Simulation summary

[rev-vdW-DF2] La5PAs4(010) [Immm, orthorhombic], slab thickness = 12.2 Å (remark: doubtful: it includes the strain energy of another functional's geometry): surface energy = 0.76 J m-2
[HSE06] BaPtPdIn2 [P4/nmm]: theoretical bandgap = 0.00 eV
[PET-OMat-S+D3(BJ) (machine-learned potential)] Bi5SbS4Te5 [Cm, monoclinic]: bulk modulus B_0 = 33 GPa
[r2SCAN] ScTi2Ga4 [I4/mmm, tetragonal]: theoretical bandgap = 0.00 eV